According to r²SCAN, natisite-type Na2TiGeO5 has a shear modulus of 48 GPa and a Young's modulus of 124 GPa.
According to r²SCAN, Zn3GaAlO6 [R3m] has a shear modulus of 56 GPa and a Young's modulus of 152 GPa.
At the r²SCAN level, double perovskite Ba2ScTaO6 [Fm-3m] shows a lattice thermal conductivity along a at 300 K by the Boltzmann equation in r2SCAN of 7.53 W/(m K), a lattice thermal conductivity along b at 300 K by the Boltzmann equation in r2SCAN of 7.53 W/(m K), a lattice thermal conductivity along c at 300 K by the Boltzmann equation in r2SCAN of 7.53 W/(m K), a free path beyond which half of the heat is carried at 300 K by the Boltzmann equation in r2SCAN of 22.7 nm, a mean lattice thermal conductivity with one isotope of each element at 300 K by the Boltzmann equation in r2SCAN of 7.56 W/(m K) and a share of the heat-carrying phonons' scattering that is by four-phonon collisions at 300 K by the Boltzmann equation in r2SCAN of 8.1 %.
According to r²SCAN, Mg3RhSn [Cmcm] has a net moment of 0.0 μB/atom.
At the r²SCAN level, ScAlGe [Cmcm] shows a net moment of 0.0 μB/atom.
According to r²SCAN, MgPd [P4/mmm] has an energy of formation of -0.7 eV/atom.
At the r2SCAN+rVV10 level, RbAuSe [Cmcm] shows a lattice thermal conductivity in its best direction at 300 K by the Boltzmann equation in r2SCAN of 1.52 W/(m K) and a rise in the lattice thermal conductivity in r2SCAN with dispersion forces at 300 K with one isotope of each element of 0.5 %.
According to r2SCAN+rVV10, ScIn2S4 [R-3m] has a net moment of 0.0 μB/atom.
At the r²SCAN level, HfSe3 [P21/m] shows an energy of formation of -1.2 eV/atom.
According to r²SCAN, CaAu4Al2 [I4/mmm] has a shear modulus of 30 GPa and a Young's modulus of 82 GPa.
According to r²SCAN, TiCuAl2 [P4/mmm] has a phonon-limited resistivity at 300 K along the best direction in r2SCAN of 8.46 μΩ cm, a ratio of the highest to the lowest resistivity by direction in r2SCAN of 1.50, a phonon-limited resistivity at 77 K by Ziman's formula in r2SCAN of 1.15 μΩ cm, a rise of the phonon-limited resistivity with temperature at 300 K in r2SCAN of 0.394 % per K, a Drude lifetime of the electrons at 300 K in r2SCAN of 20.6 fs and a plasma energy in r2SCAN of 4.67 eV.
At the HSE level, Na3ScBr6 [P21/c] shows an energy of formation of -1.8 eV/atom.
According to ensemble Monte Carlo (on r2SCAN's valleys corrected by HSE06, with an input set by hand), MgBe2P2 [P-3m1] (bands: hse06, direction: fastest, kelvin: 300, field: 100, length: 50, alpha: 0.37) (remark: with an input chosen by hand, with couplings borrowed from higher states) has a maximum drift velocity of electrons of 1.77 10⁷ cm/s, a field at which electrons reach 90% of their maximum velocity of 84 kV/cm, a field at the electrons' peak velocity of 120 kV/cm, a fall of the electrons' velocity between the field of its maximum and twice that field of 23 %, a drift velocity of electrons at 100 kV/cm of 1.72 10⁷ cm/s and a mean energy of electrons at 100 kV/cm of 0.177 eV.
At the r²SCAN level, the ordered Mg0.75Cd0.25O (10-1) surface [Cm] shows a surface energy of 1.2 J/m2.
At the r2SCAN+rVV10 level, double perovskite Ba2NiMoO6 [Fm-3m] shows a net moment of 0.0 μB/atom.
According to HSE06, on the structure from r2SCANh, CuZn2GaTe4 [I-42m] has an electronic permittivity in HSE06 of 8.28.
At the r²SCAN level, MgHg2Te3 [Imm2] shows a volume of 35 Å³/atom.
According to HSE, bixbyite In2O3 [Ia-3] has a net moment of 0.0 μB/atom.
According to r2SCAN, intrinsic part, bands filled at 300 K, Pd5Se4 [P21/c] has a spin Hall conductivity in r2SCAN with the spin along its own flow of 146 ħ/e S/cm and a spin Hall conductivity in r2SCAN of 152 ħ/e S/cm.
At the HSE level, Zn2Al2S5 [C2] shows an energy of formation of -1.1 eV/atom.
According to r2SCAN+rVV10, the NaZnSb2 (101) surface [Pmmn] has a surface energy of 0.5 J/m2.
According to r²SCAN, Ca2BN [Pnma] has a calculated band gap of 0.0 eV.
According to r²SCAN, ordered Sn0.25Si0.75 [Pm-3m] has a density of 4.63 g/cm³, an energy above competing phases of 845 meV/atom, a cohesive energy of 3.47 eV/atom and a states at Fermi level of 0.39 per eV per atom.
At the HSE06+D3 level, HfSnO4 [P2/c] shows a net moment of 0.0 μB/atom.